formula  space group  case  experiment  functional  remark  result
Ta<sub>17</sub>CrC<sub>9</sub>  P3m1, No. 156  double counting: fixed, bands: pbesol, kelvin: 600  -  PBEsol+DMFT at 600 K with a fixed double counting  -  smaller of the magnetic-ion shares of the valence and conduction band edge states in DMFT, taken as 0 when no gap exists or a wide band sets it 0.00 %
Zn<sub>2</sub>Al<sub>2</sub>PN<sub>5</sub>  Cc, No. 9  -  -  r2SCAN+rVV10  -  net magnetic moment μ 0.00 μB/atom
In<sub>2</sub>SiO<sub>3</sub>  P1, No. 1  -  -  r²SCAN  -  D<sub>calc</sub> 5.23 g cm⁻³; decomposition energy ΔE<sub>d</sub> (compound minus competing phases) 55 meV per atom; cohesion energy 4.98 eV/atom; DOS at E<sub>F</sub> 0.09 per eV per atom
Al<sub>2</sub>RhSe<sub>5</sub>  C2/m, No. 12  -  -  r²SCAN  -  calculated minimum direct band gap 1.07 eV
NaMnMoO<sub>5</sub>  Cm, No. 8  -  -  r2SCAN+U  the magnetic order is undecided  largest atom-resolved magnetic moment 3.29 μB; magnetization 0.42 T
BaCo<sub>2</sub>NbN<sub>3</sub>  P4/nmm, No. 129  -  -  r²SCAN  the magnetic order is undecided  net magnetic moment μ 0.41 μB/atom
AlP<sub>3</sub>O<sub>6</sub>F<sub>6</sub>(11-20) surface  R-3c, No. 167  -  -  r2SCAN+rVV10  -  VBM depth below vacuum 8.50 eV
IrSF  C2/m  -  -  r2SCAN+rVV10  -  formation enthalpy -0.92 eV/atom
Ni<sub>2</sub>WO<sub>6</sub>  P-1, No. 2  -  -  r2SCAN+U  -  D<sub>calc</sub> 6.11 g cm⁻³; decomposition energy ΔE<sub>d</sub> (compound minus competing phases) 79 meV per atom
Ta<sub>6</sub>WBi  Pm-3, No. 200  -  -  r²SCAN  -  calculated band gap 0.00 eV
YTaF8  P21  -  -  r2SCAN+rVV10  -  calculated band gap 5.94 eV
Ni2CdPb  Fm-3m  (331) surface, no spin  -  r2SCAN+rVV10  -  surface energy γ 1.11 J/m²
Fe<sub>2</sub>GaVO<sub>6</sub>  R3, No. 146  -  -  r2SCAN+U  -  formation enthalpy -2.00 eV/atom
Fe<sub>2</sub>VO<sub>5</sub>  C2/c, No. 15  -  -  HSE  -  calculated minimum direct band gap 1.50 eV; D<sub>calc</sub> 4.13 g cm⁻³; decomposition energy ΔE<sub>d</sub> (compound minus competing phases) 56 meV per atom
Fe<sub>9</sub>BeAl<sub>17</sub>  I4mm, No. 107  -  -  r2SCAN+DMFT at 600 K with a fixed double counting  -  smaller of the magnetic-ion shares of the valence and conduction band edge states in DMFT, taken as 0 when no gap exists or a wide band sets it 0.00 %
Cu<sub>2</sub>IBr  C2/m, No. 12  -  -  r²SCAN  -  net magnetic moment μ 0.00 μB/atom
Y<sub>3</sub>InN<sub>4</sub>  P3m1, No. 156  -  -  r²SCAN  -  largest atom-resolved magnetic moment 0.25 μB; magnetization 0.01 T; spin polarization ratio at the Fermi energy (absolute value) 58 %; magnetic energy difference ΔE = E<sub>other</sub> − E<sub>FM</sub> (lowest-energy other order) 5 meV per magnetic atom
Co<sub>3</sub>In<sub>3</sub>P<sub>4</sub>  P1, No. 1  no spin  -  r2SCAN+rVV10  -  D<sub>calc</sub> 6.24 g cm⁻³; cohesion energy 4.04 eV/atom; DOS at E<sub>F</sub> 0.368 per eV per atom
La<sub>2</sub>HfO<sub>4</sub>  C2/m, No. 12  -  -  r2SCAN+rVV10  -  D<sub>calc</sub> 7.07 g cm⁻³; decomposition energy ΔE<sub>d</sub> (compound minus competing phases) 70 meV per atom; cohesion energy 7.26 eV/atom; DOS at E<sub>F</sub> 0.00 per eV per atom
KMn3O6  Cmcm  -  -  r2SCAN+U+rVV10  -  largest atom-resolved magnetic moment 3.36 μB; magnetization 0.00 T; magnetic energy difference ΔE = E<sub>other</sub> − E<sub>FM</sub> (lowest-energy other order) -10 meV per magnetic atom
HfTi<sub>2</sub>O<sub>6</sub>  Fddd, No. 70  -  -  r²SCAN  -  cell volume per atom 12.3 Å³ per atom
Cu<sub>2</sub>Ta<sub>2</sub>Se<sub>5</sub>  P2, No. 3  -  -  r2SCAN+rVV10  -  largest atom-resolved magnetic moment 0.20 μB; magnetization 0.00 T; spin polarization ratio at the Fermi energy (absolute value) 0.00 %; magnetic energy difference ΔE = E<sub>other</sub> − E<sub>FM</sub> (lowest-energy other order) -5 meV per magnetic atom
BaGa<sub>2</sub>TiO<sub>6</sub>  P3m1, No. 156  -  -  r²SCAN  -  calculated minimum direct band gap 2.79 eV
Bi<sub>2</sub>MoO<sub>6</sub>  Cmce, No. 64  -  Bi2MoO6 (γ, Pca21): density = 8.25 g/cm³ (X-ray density, X-ray diffraction)  r²SCAN  -  D<sub>calc</sub> 8.41 g cm⁻³; decomposition energy ΔE<sub>d</sub> (compound minus competing phases) 57 meV per atom; cohesion energy 4.69 eV/atom
MnScTi<sub>4</sub>Se<sub>12</sub>  P-31m, No. 162  -  -  r2SCAN+rVV10  -  cell volume per atom 22.0 Å³ per atom
ZrOs<sub>3</sub>  Pm-3m, No. 221  -  -  r²SCAN  -  modulus of elasticity in shear 115 GPa; Young modulus 306 GPa
Cs<sub>3</sub>Mn<sub>3</sub>InAsF<sub>9</sub>  C222, No. 21  -  -  r²SCAN  -  calculated band gap 2.04 eV
B3 aluminium phosphide  -  -  band gap = 2.45 eV (300 K)  HSE  -  calculated band gap 2.29 eV
magnesium cyanamide  R-3m, No. 166  -  -  QSGW with the vertex  -  QP energy gap at the vertex-corrected QSGW level 7.13 eV; minimum vertical gap E<sub>g</sub>,dir at the vertex-corrected QSGW level 7.57 eV
CaTi2C14S4  P-1  -  -  r²SCAN  the magnetic order is undecided  net magnetic moment μ 0.00 μB/atom
Li<sub>4</sub>CaSeI<sub>4</sub>  I4/mmm, No. 139  -  -  HSE  -  calculated minimum direct band gap 3.94 eV; bandgap calculated with spin–orbit coupling (SOC) 3.73 eV
LuGa<sub>4</sub>  I4/mmm, No. 139  -  -  r²SCAN  -  formation enthalpy -0.36 eV/atom